First-principles data

Q: What does WC give for IrCo5 (P-62m)?
A: The magnetic moment per atom is 1.37 μ_B/atom.

Task: estimate the GGA-PBEsol result for Co4NiAl3 (P4mm).
Answer: magnetic moment per atom 0.61 μ_B/atom

Q: What does GGA-PBEsol give for MgRh6Ni (C2/m)?
A: The magnetic moment per atom is 0.09 μ_B/atom.

Task: estimate the B1WC result for Rb2FeF5 (P4/mmm).
Answer: magnetic moment per atom 0.00 μ_B/atom

Task: estimate the GGA-PBEsol result for CrPt2Zn (P4/mmm).
Answer: magnetic moment per atom 0.00 μ_B/atom

Q: What does GGA-PBEsol give for CrMn2Pd (Fm-3m) (remark: doubtful)?
A: The magnetic moment per atom is 1.18 μ_B/atom.

Task: estimate the GGA-PBEsol result for Co3Bi (I4/mmm).
Answer: magnetic moment per atom 0.64 μ_B/atom

Task: estimate the MS1 result for ZnV2O4 (R3m) (ferromagnetic).
Answer: magnetic moment per atom 0.45 μ_B/atom